Simulation summary

| Crystal | Symmetry | Case | Functional | Result |
|---|---|---|---|---|
| SrCaRe2Bi4 | #99 | - | SevenNet-0 (machine-learned potential) | lowest optical phonon at the zone centre (negative if imaginary) -70.36 cm⁻¹ |
| TaV2C3 | #187 | - | SevenNet-l3i5 (machine-learned potential) | lowest optical phonon at the zone centre (negative if imaginary) 67.82 cm⁻¹ |
| InGaMgO4 | #160 | (0001) plane strained biaxially by +1.5% | PBEsol | lowest optical phonon at the zone centre (negative if imaginary) 99.26 cm⁻¹; mean electronic relative permittivity 4.072; long-wavelength refractive index (mean over directions) 2.018; birefringence (extraordinary less ordinary index) -0.064 |
| NaHS | P21/m | +3.6% shear strain between [001] and [010] | PBEsol | lowest optical phonon at the zone centre (negative if imaginary) 76.28 cm⁻¹ |